First-principles data

Ti5W (space group C2/m) by DFT-LDA -> volume per atom 16 Å3/atom
CrGaGe (space group P4/nmm) by r²SCAN -> volume per atom 16 Å3/atom